Simulation summary

Hg2Zn2Se3S [C2]; HSE06 hybrid DFT; mean S–neighbor distance (4 nearest neighbors) 2.471 angstrom; mean Se–neighbor distance (4 nearest neighbors) 2.567 angstrom
SnCdNa$_{2}$Se$_{2}$S$_{2}$ [C2]; r2SCAN meta-GGA; mean S–neighbor distance (4 nearest neighbors) 2.635 angstrom; mean Se–neighbor distance (4 nearest neighbors) 2.738 angstrom
Co$_{3}$Ag$_{3}$SeS$_{5}$ [Cm]; r2SCAN meta-GGA; mean S–neighbor distance (4 nearest neighbors) 2.291 angstrom; mean Se–neighbor distance (4 nearest neighbors) 2.369 angstrom
Zn$_{2}$Cd$_{4}$Se$_{3}$STe$_{2}$ [C2]; HSE06 hybrid DFT; mean S–neighbor distance (4 nearest neighbors) 2.495 angstrom; mean Se–neighbor distance (4 nearest neighbors) 2.591 angstrom
SnCdAg$_{2}$SeS$_{3}$ [Pm]; r2SCAN meta-GGA; mean S–neighbor distance (4 nearest neighbors) 2.557 angstrom; mean Se–neighbor distance (4 nearest neighbors) 2.581 angstrom
Zn$_{2}$Cd$_{2}$Mg$_{2}$Se$_{5}$S [C2]; r2SCAN meta-GGA; mean S–neighbor distance (4 nearest neighbors) 2.427 angstrom; mean Se–neighbor distance (4 nearest neighbors) 2.566 angstrom
Zr$_{2}$Te$_{4}$SeS [Pm]; r²SCAN+D3(BJ); mean S–neighbor distance (4 nearest neighbors) 2.739 angstrom; mean Se–neighbor distance (4 nearest neighbors) 2.784 angstrom
CdZn$_{3}$Be$_{2}$Se$_{2}$S$_{2}$Te$_{2}$ [P1]; r2SCAN meta-GGA; mean S–neighbor distance (4 nearest neighbors) 2.325 angstrom
Cd$_{6}$TeS$_{5}$ [P1]; GGA-PBEsol; mean S–neighbor distance (4 nearest neighbors) 2.561 angstrom
GaCd$_{2}$AgSe$_{3}$S [Cm]; r2SCAN meta-GGA; mean S–neighbor distance (4 nearest neighbors) 2.489 angstrom; mean Se–neighbor distance (4 nearest neighbors) 2.598 angstrom
InCd$_{2}$NaSeS$_{3}$ [Cm]; r2SCAN meta-GGA; mean S–neighbor distance (4 nearest neighbors) 2.575 angstrom; mean Se–neighbor distance (4 nearest neighbors) 2.677 angstrom
AlGaCu$_{2}$SeS$_{3}$ [P1]; HSE06 hybrid DFT; mean S–neighbor distance (4 nearest neighbors) 2.307 angstrom
Cd4Zn2SeS3Te2 [C2]; HSE06 hybrid DFT; mean S–neighbor distance (4 nearest neighbors) 2.491 angstrom; mean Se–neighbor distance (4 nearest neighbors) 2.583 angstrom
Mg2Cd4SeSTe4 [No. 8]; HSE06 hybrid DFT; mean S–neighbor distance (4 nearest neighbors) 2.591 angstrom; mean Se–neighbor distance (4 nearest neighbors) 2.689 angstrom
Sn$_{2}$Ag$_{4}$Se$_{3}$STe$_{2}$ [P1]; r2SCAN meta-GGA; mean S–neighbor distance (4 nearest neighbors) 2.499 angstrom
Zn$_{6}$Se$_{2}$Te$_{3}$S [P1]; GGA-PBEsol; mean S–neighbor distance (4 nearest neighbors) 2.364 angstrom